Computed values

compound, space group, case, functional, remark, atomic volume [Å³/atom]
ordered Mg0.5Zn0.5Se, P-4m2, -, PBEsol, -, 24
VMo2NbO8, Pmmm, at 6 GPa, r2SCAN, doubtful, 11